Calculated properties

[DFT (PBEsol)] Nb6GeSb (space group Pm-3): formation energy = -0.33 eV/atom
[DFT (PBEsol)] orthorhombic V3Co4Ge2Si2 (space group No. 71) (remark: without LO-TO splitting): highest-frequency Γ mode without LO–TO splitting = 493 cm⁻¹